Calculated properties

Task: estimate the r²SCAN+rVV10 result for C7H4O2SZn (C2/c).
Answer: layer spacing in the crystal 13.54 Å and shortest contact between layers 2.21 Å

Q: What does r²SCAN+rVV10 give for GaCuBa (P-1, #2)?
A: The layer spacing in the crystal is 9.32 Å and the shortest contact between layers is 4.81 Å.

Task: estimate the r²SCAN+rVV10 result for TiNF (Pmmn, #59).
Answer: layer spacing in the crystal 5.69 Å and shortest contact between layers 2.85 Å

Q: What does r²SCAN+rVV10 give for ScSe₃ (Cmcm, #63)?
A: The layer spacing in the crystal is 11.70 Å and the shortest contact between layers is 4.00 Å.